We ran MACE-MPA-0+D3(BJ) (machine-learned potential) on CaN2Cl2 [C2/m, monoclinic] (remark: without LO-TO splitting) and found that its highest optical phonon frequency at Γ is 2392 1/cm. When delafossite AlAgO2 [R-3m, rhombohedral] is calculated with r2SCAN meta-GGA (remark: doubtful: the k-mesh, or the interpolation on it, may be too coarse), the αc at 300 K is 3.678 ppm/°C. When Na2LiRhCl6 [R3] (-0.8% uniaxial strain along [0001]) is calculated with DFT (PBEsol), the static relative permittivity is 5.8. When W3Zn2CdAl6 [Fmmm] is calculated with r²SCAN+SOC, the volume is 15.1 Å³ per atom.